When the recoil ejection of HfCl from the surface of monoclinic HfO2(-111) after chlorination, with terminal and bridging Cl densities of 2.3 and 6.9 per nm² (HfCl (bridging ligands included) given a 15.58 eV kick normal to and out of the surface, 6 Hf-O, 1 Hf-Cl and 1 Cl-Hf bonds to the surface, Hf lying 2.88 Å below the top atom, 1.31 nm² lateral cell, 0 K, one MD run) is calculated with r²SCAN molecular dynamics (remark: may be off, as the trajectory didn't conserve energy well), the angle between the HfCl3O velocity and the surface normal at the moment of escape is 10 degrees, the lateral kinetic energy of HfCl3O as it clears the surface is 0.06 eV, the internal kinetic energy of HfCl3O at the moment of escape is 0.41 eV, the slab KE as the HfCl3O fragment clears the surface is 2.58 eV and the maximum substrate atom displacement at the moment of HfCl3O escape is 2.44 angstrom.
We ran r²SCAN molecular dynamics on the recoil ejection of InCl from the surface of HCl-modified (0.9 nm⁻²) reconstructed a-InGaZnO4 surface with OH (10.08 eV center-of-mass recoil of InCl along the outward normal, with its In atom 1.94 Å below the highest atom and 5 In-O bonds to the substrate, cell area 1.16 nm², T = 0 K, one trajectory) (remark: may be off, as the trajectory didn't conserve energy well; a learned potential made the glass) and found that its angle between the InCl(OH)2 velocity and the surface normal at the moment of escape is 26 degrees, its lateral kinetic energy of InCl(OH)2 as it clears the surface is 0.17 eV, its internal kinetic energy of InCl(OH)2 at the moment of escape is 0.48 eV, its slab KE as the InCl(OH)2 fragment clears the surface is 1.45 eV and its maximum substrate atom displacement at the moment of InCl(OH)2 escape is 1.43 angstrom.